Simulation summary

When substitutional Nb on the Zr site (Nb$_\text{Zr}$) (11-fold site) in Zr$_{6}$AuBi$_{2}$ (space group P31m, No. 157) (1 out of 18) is calculated with r2SCAN+SOC (remark: doubtful: it includes the strain energy of another functional's geometry), the substitution energy is 1.22 eV.
We ran PET-OMat-S (machine-learned potential) on substitutional Li on the Zn site (Li$_\text{Zn}$) (8-fold site) in Pd$_{4}$Zn$_{2}$SnGe (space group P4/mmm, No. 123) (1 out of 8) and found that its substitution energy is -0.65 eV.
We ran SOGGA11 on Ti substituting for Ba in BaSi2 (space group P4332) (1 in 8) (remark: doubtful: it includes the strain energy of another functional's geometry) and found that its substitution energy is 2.34 eV.
We ran GGA-PBEsol on substitutional W on the Ta site (W$_\text{Ta}$) in Ta$_{3}$Sn (space group Pm-3n, No. 223) (1 out of 24) and found that its substitution energy is 0.28 eV.
We ran r2SCAN+rVV10 on Ni substituting for Pt in PtB (space group R-3m) (1 in 14) and found that its substitution energy is 0.26 eV.
When P substituting for Se in Sb2Se2Te (space group R-3m) (1 in 14) is calculated with PBEsol+D3(BJ) (remark: doubtful: it includes the strain energy of another functional's geometry), the substitution energy is 1.02 eV.
We ran PET-MAD-S 1.6 (machine-learned potential) on substitutional Pt on the Cu site (Pt$_\text{Cu}$) in Sr$_{2}$CuO$_{3}$ (space group Immm, No. 71) (1 out of 5) and found that its substitution energy is 0.29 eV.
We ran mBEEF on substitutional S on the Cl site (S$_\text{Cl}$) (2-fold site) in KMnCl$_{3}$ (space group I4/mcm, No. 140) (1 out of 24) (remark: doubtful: it includes the strain energy of another functional's geometry) and found that its substitution energy is 2.91 eV.
When substitutional Br on the Te site (Br$_\text{Te}$) in Sc$_{6}$OsTe$_{2}$ (space group P-62m, No. 189) (1 out of 6) is calculated with r²SCAN, the substitution energy is 1.14 eV.
We ran PET-MAD-S 1.6 (machine-learned potential) on Cl at a substitutional site (Cl$_\text{C}$) (site 1 of 2) in graphite (C) (space group P6$_{3}$/mmc, No. 194) (1 out of 48) (remark: doubtful: it includes the strain energy of another functional's geometry) and found that its substitution energy is 9.24 eV.
When Fe substituting for Cu in UCu4Al8 (space group I4/mmm) (1 in 8) is calculated with rVV10 (remark: doubtful: it includes the strain energy of another functional's geometry), the substitution energy is -0.63 eV.
We ran r2SCAN+rVV10 on Ge substituting for In in Ba2In2O5 (space group C2/c) (1 in 8) and found that its substitution energy is 0.20 eV.
We ran optB86b-vdW on substitutional As on the Te site (As$_\text{Te}$) (site 4 of 4) in Pb$_{4}$SnSTe$_{4}$ (space group Cm, No. 8) (1 out of 12) (remark: doubtful: it includes the strain energy of another functional's geometry) and found that its substitution energy is 1.05 eV.
We ran r²SCAN on substitutional Pt on the Co site (Pt$_\text{Co}$) in L12 VCo$_{3}$ (1 out of 24) and found that its substitution energy is -0.55 eV.
We ran optB86b-vdW on Cd substituting for Sb (site 2 of 2) in CaSb (space group P-62m) (1 in 18) (remark: doubtful: it includes the strain energy of another functional's geometry) and found that its substitution energy is 0.85 eV.
When substitutional Pt on the Cu site (Pt$_\text{Cu}$) (site 2 of 2) in SrCu (space group P6$_{3}$/mmc, No. 194) (1 out of 16) is calculated with rev-vdW-DF2 (remark: doubtful: it includes the strain energy of another functional's geometry), the substitution energy is -1.37 eV.